DFT results

SiMe3(NMe2) adsorbed on fluorinated anatase TiO2(001), with 4.7 terminal F per nm², 0.78 intact molecules per nm²; r2SCAN+rVV10 (remark: the real surface's reconstruction is left out); shortest N_ads–Ti_surf bond distance: 2.24 Å; largest change in Si-N bond length on adsorption: 0.095 Å; largest change in C-N bond length on adsorption: 0.044 Å; largest change in C-H bond length on adsorption: -0.010 Å